DFT results

At the HSE06 on r2SCAN geometries level, substitutional Cu on the Si site at the C core of the basal 90° Shockley partial dislocation in SiC [P63mc] (4H polytype, Burgers vector 1/3⟨1-100⟩, line along ⟨11-20⟩, glide plane (0001), core structure: glide set, with the double-period reconstruction, one defect per 12.3 Å of line) (remark: not checked against measurements) shows a transition level above the bulk valence band (-1/-2, in the bulk) of 1.87 eV and a transition level above the bulk valence band (-2/-3, in the bulk) of 2.77 eV.